Computed values

DFT-r2SCAN gives the (321) surface of A15 Nb3Pt in Pm-3n a work function Φ of 3.93 eV. DFT-r2SCAN predicts that Ca3Ag2Cl8 in C2/m has a net magnetic moment μ of 0.00 Bohr magnetons per atom. DFT-r2SCAN predicts that Sc₃HfO₆ in P2₁/m has an elongation of the Wulff polyhedron of 1.15, an ECS flatness of 1.01, a percentage of total facet area from the dominant form in the equilibrium morphology of 33 %, a mean surface energy of the equilibrium morphology of 1.36 J m⁻², a 5 nm particle formation energy of -3.530 eV per atom and a Wadell sphericity of the Wulff polyhedron of 0.92. r²SCAN+rVV10 predicts that Pb4Bi2S7 in R-3m has a shear modulus μ of 26 GPa and an E of 65 GPa. DFT-r2SCAN gives Mg3HgS4 in P-43m a crystal density of 3.56 g/cm³, a decomposition energy (negative if stable) of 34 meV/atom and an E_coh per atom of 3.46 eV per atom. an optimally tuned hybrid (PBE-based) gives Sc4Nb4(TeO4)(PO4)8(SO4)3 in P1 a tuned short-range exact-exchange mixing parameter of 35.5 % and a Wannier function spread (tuning orbital) of 0.87 Å². DFT-r2SCAN predicts that the (210) surface plane of NaTl-type LiGa has a specific surface energy of 0.82 J m⁻². r²SCAN+rVV10 predicts that Ge₃Te₄ in R-3m has an exfoliation energy normalised by in-plane area of 23.5 meV Å⁻² and an exfoliation energy without dispersion correction of 6.91 meV Å⁻². DFT-HSE06 predicts that Rb2Ga2Sb2O7 in P-3m1 has a computed minimum direct band gap of 4.75 eV and a computed SOC-corrected band gap of 4.55 eV. a search for surface states (r²SCAN) gives Lu₃SbO₇ in Cmcm (face: (0 1 0)) a computed portion of the bandgap spanned by surface states of 0.67 eV, a computed extent of occupied surface states into the band gap of 0.50 eV and a computed extent of unoccupied surface states into the band gap of 0.16 eV. a hydrogen-like model (on r²SCAN+rVV10's band mass) predicts that Hf on Ga's site in InGaAsP in R3m (remark: a hydrogen-like estimate) has a deepest defect level from the nearest band edge (HSE06) of 0.01 eV and an ionisation energy of the Hf donor (E_CBM − E_D) from HSE06 of 0.01 eV. DFT-r2SCAN gives a neutral Zn vacancy in ZnTe in F-43m (Zn-rich) an E_form of 2.60 eV.